Simulation summary

Formula  Symmetry  System  Method  Remark  Result
3C-SiC (space group F-43m) with 1.56% of the C atoms replaced by Zn (7.6×10²⁰ cm⁻³)  -  periodically repeated neutral dopants, lattice constants fixed at the undoped r2SCAN values, no SOC  DFT-r2SCAN  not checked against measurements  unfolded valence-band group velocity relative to the undoped host at the one-hole-per-dopant Fermi level 0.88; unfolded valence-band spectral weight retained at the filling level for one hole per dopant atom 83 %; fraction of valence-band states on Zn at the Fermi energy set by one hole per dopant 0.5 %; pre-doping valence-band weight on the substituted host atom at the energy reached by one hole per dopant 1.1 %
elementary step AlH₂Cl* + * → AlH₂* + Cl* on Ni₂Al₃(101̄1) with Al termination  -  -  rev-vdW-DF2  -  breaking Al-Cl bond distance at the TS 3.18 angstrom; magnitude of the TS imaginary frequency with the slab atoms held fixed 44 cm-1; net Bader charge of the adsorbate at the transition state -1.34 e; zero-point vibrational energy correction to the forward reaction barrier -0.01 eV
Ga₂O₃ (amorphous)  -  O atom (bonded to 3 Ga; 3.23 Å from the defect) at an O vacancy holding one H (charge -1; as H on metal; the missing O was bonded to 3 Ga; nearest metals Ga at 1.4 Å, Ga at 1.7 Å, Ga at 2.1 Å, Ga at 3.1 Å and Ga at 3.5 Å)  HSE06 on r2SCAN geometries  such values missed their lab check; a learned potential made the glass; metals trap two of the electrons  nuclear quadrupole coupling constant C_Q of ¹⁷O 6.05 MHz
reaction Si₃H₈* → SiH₃SiH₂* + SiH₃* on Ni/Si-terminated NiSi(111) precovered with 2.6 PF₃ per nm²  -  cell cross-section 1.16 nm^2  optB88-vdW//rev-vdW-DF2  the same calculation in rev-vdW-DF2 missed its lab check on clean surfaces' barriers; an adsorbed state may be short-lived; the layer rearranges into a higher form than its reference, and a lower one may exist; a lower path, on which other bonds change too, may exist  forward activation barrier from the adsorbed reactant 1.31 eV
a-Al₂O₃/a-In₃GaZn₂O₈ stack  -  O atom (bonded to 1 H at 1.00 Å and 3 In at 2.23 to 2.33 Å; bonded to the added H; 5.8 Å into the amorphous In3GaZn2O8 from the interface) at an O vacancy with added 2 H (charge +4; 6.8 Å into the amorphous In3GaZn2O8 from the interface) in a stack  r2SCAN ΔSCF on HSE06 geometries  atoms' shifts narrowly missed their lab check; one small model of the interface; includes a wider rearrangement of the stack; an unsure alignment; the passivant doesn't stay bonded at the defect; the defect has rebonded away from its first site  O 1s CLS vs. mean BE inside defect-free a-In₃GaZn₂O₈ 1.70 eV
gas-phase protolysis Cu(dmap)2 + N2H4 → Cu(NH2NH)(dmap) + Hdmap  -  Hdmap: 1-dimethylamino-2-propanol, dmap: 1-dimethylamino-2-propoxide  r2SCAN-D4//ωB97X-D3(BJ)  the same calculation in ωB97M-V missed its lab check on activation energies; the saddle lies below the separated products  activation enthalpy at 298 K relative to the separated reactants on the doublet surface 20.1 kJ mol⁻¹
uncharged 180° domain wall in a CuInP2S6-type monolayer of CuBiP2Se6  -  started between two rows of mobile ions, two walls per 4 cells  r2SCAN+rVV10  not checked against measurements; the wall may be at a saddle, and functionals differ widely  domain-wall energy per unit length (negative when stripes are favoured) 0.50 meV/Å; domain-wall width estimated from the steepest between-row gradient 6.0 angstrom; max. polar off-centering between DWs divided by the monodomain value 0.98
oxygen vacancy (V_O) in a-SnO₂  -  average over sites, Fermi energy at the conduction band bottom, with respect to ½O₂  HSE06 (relaxed in HSE06)  a learned potential made the glass; not checked against measurements; some of its traps are shallow in r2SCAN, and may ionise in a larger cell; at some sites another trap is over 1 eV lower  E^f (q = 0) 3.07 eV
the reaction Ir(C2H4)2(Cp)* → Ir(C2H4)(Cp)* + C2H4* on Ir(211) precovered with 7.7 O per nm²  -  1.82 nm² cell  optB88-vdW//rev-vdW-DF2  the same calculation in rev-vdW-DF2 missed its lab check on clean surfaces' barriers  forward activation barrier from the adsorbed reactant 0.79 eV; saddle-point energy with respect to the gaseous reactant -1.40 eV
gas-phase ligand exchange ScCl3 + Si(CH3)3(N(CH3)2) → Sc(N(CH3)2)Cl2 + SiCl(CH3)3  -  -  ωB97M-V//ωB97X-D3(BJ)  not checked against measurements  heat of reaction ΔH at 298 K 23.7 kJ mol⁻¹; ΔrG(100 °C, 1 bar) 23.8 kJ mol⁻¹; ΔrG(200 °C, 1 bar) 23.6 kJ mol⁻¹; ΔrG(300 °C, 1 bar) 23.4 kJ mol⁻¹; ΔrG(400 °C, 1 bar) 23.2 kJ mol⁻¹
bixbyite In₂O₃  Ia3̄, No. 206  Cd incorporated on the In sublattice (Cd_In), charge 0, spin 1/2, on the In site with 6 O at a mean 2.19 Å, about C2 symmetry, nucleus: In with 6 O at 2.13 to 2.20 Å, 4.14 Å from the atom with the most spin, mean of 2 alike  PBEsol on HSE06 geometries  -  ¹¹⁵In nuclear quadrupole coupling constant 147 MHz; spin-up minus spin-down electron count in the atom's Voronoi cell -0.001 electrons
amorphous indium gallium zinc oxide with an atomic ratio of In:Ga:Zn = 1:1:4  -  Zn atom (neighbours O at 1.90, 1.95, 2.02 and 2.41 Å; nearest metal Zn at 2.74 Å; 3.15 Å from the defect) at an O vacancy with one H 2.2 Å away (charge 0; as H on metal; the missing O was bonded to 4 Zn; the metals nearest to the vacant site are Zn at 1.5 Å, Zn at 2.3 Å, Zn at 2.9 Å, Zn at 3.1 Å and Zn at 3.2 Å)  HSE06 on r2SCAN geometries  not checked against measurements; a learned potential made the glass; it may ionize in a larger cell; the isotropic part lacks core polarization; this form is never the stable one in HSE06  isotropic part of the ⁶⁷Zn hyperfine interaction 37.8 MHz; ⁶⁷Zn HFC tensor principal value of least magnitude 33.7 MHz; ⁶⁷Zn hyperfine tensor eigenvalue of second-largest magnitude 37.8 MHz; ⁶⁷Zn hyperfine tensor eigenvalue of greatest magnitude 42.0 MHz